Computed values

[r2SCAN+rVV10] Si(110), with one H on each top Si atom, after adsorbing 4.8 HCl per nm², removal of one surface atom as SiCl4(g), 1.25 nm² cell (remark: not checked against measurements; a rebuilt layer, which a real surface needn't reach; an upper bound): ΔE_rem (minimum over sites found, any ligands supplied by the surface) = 2.28 eV
[RPBE//r2SCAN+rVV10] rearranged configuration of a-Si3N4 with surface NH2 and NH after HF adsorption at 3.4 molecules/nm², removal of one surface atom as NH3(g), 1.16 nm² slab cell (remark: not checked against measurements; a rebuilt layer, which a real surface needn't reach; an upper bound; one patch of a glass that a learned potential made): ΔE_rem (minimum over sites found, any ligands supplied by the surface) = 0.69 eV
[HSE06//r2SCAN+rVV10] initially bare monoclinic HfO2(-111), after adsorbing 5.3 HBr per nm², removal of one surface atom as HfBr4(g), 1.31 nm² cell (remark: not checked against measurements; a rebuilt layer, which a real surface needn't reach; an upper bound): ΔE_rem (minimum over sites found, any ligands supplied by the surface) = 3.83 eV
[RPBE//r2SCAN+rVV10] Cu(111) slab, initially bare, with O surface coverage of 18.2 atoms per square nanometre, removal of one surface atom as CuO(g), 0.66 nm² slab cell (remark: not checked against measurements; a rebuilt layer, which a real surface needn't reach; an upper bound; its electronic state is in doubt; r2SCAN+rVV10's magnetism here may be an artefact): ΔE_rem (minimum over sites found, any ligands supplied by the surface) = 3.84 eV
[r2SCAN+rVV10] NiAl(110) surface carrying 4.3 adsorbed fluorine atoms per nm², with no adsorbates beforehand, removal of one surface atom as NiF2(g), 0.92 nm² slab cell (remark: not checked against measurements; a rebuilt layer, which a real surface needn't reach; an upper bound): ΔE_rem (minimum over sites found, any ligands supplied by the surface) = 5.76 eV
[r2SCAN+rVV10] H-passivated Ge(111) (one H per top Ge atom) in which 4.8 H/nm² have been swapped for I, removal of one surface atom as GeI4(g), 1.25 nm² slab cell (remark: not checked against measurements; an upper bound): ΔE_rem (minimum over sites found, any ligands supplied by the surface) = 5.78 eV
[rev-vdW-DF2//r2SCAN+rVV10] O-exchanged, initially bare TiN(100) (11.2 N nm⁻² replaced), removal of one surface atom as TiO2(g), 0.71 nm² slab cell (remark: not checked against measurements; an upper bound; the slab may be too thin): ΔE_rem (minimum over sites found, any ligands supplied by the surface) = 8.49 eV
[r2SCAN+rVV10] rearranged form of bare β-Ga2O3(010), after replacing 7.3 O per nm² by 2 Cl each, removal of one surface atom as GaCl3(g), 1.37 nm² cell (remark: not checked against measurements; a rebuilt layer, which a real surface needn't reach; an upper bound): ΔE_rem (minimum over sites found, any ligands supplied by the surface) = 1.12 eV
[r2SCAN+rVV10] Mo(110)-(2×1)-O (0.5 ML, threefold hollow sites) after adsorption of 7.2 F atoms/nm², removal of one surface atom as Mo(g), 1.12 nm² slab cell (remark: not checked against measurements; a rebuilt layer, which a real surface needn't reach; an upper bound): ΔE_rem (minimum over sites found, any ligands supplied by the surface) = 7.01 eV
[r2SCAN+rVV10] rearranged form of amorphous InGaZnO4 with OH, after adsorbing 3.4 HCl per nm², removal of one surface atom as ZnCl2(g), 1.16 nm² cell (remark: not checked against measurements; a rebuilt layer, which a real surface needn't reach; an upper bound; one patch of a glass that a learned potential made): ΔE_rem (minimum over sites found, any ligands supplied by the surface) = 2.54 eV
[RPBE//r2SCAN+rVV10] Al(111) slab, initially bare, with I surface coverage of 3.6 atoms per square nanometre, removal of one surface atom as AlI(g), 0.83 nm² slab cell (remark: not checked against measurements; an upper bound): ΔE_rem (minimum over sites found, any ligands supplied by the surface) = 1.90 eV
[rev-vdW-DF2//r2SCAN+rVV10] originally bare (0001) face of alpha-Al2O3 with 5.1 oxygen atoms removed per square nanometer and 2 Cl put in place of each, removal of one surface atom as AlCl3(g), 1.37 nm² slab cell (remark: not checked against measurements; a rebuilt layer, which a real surface needn't reach; an upper bound): ΔE_rem (minimum over sites found, any ligands supplied by the surface) = 1.20 eV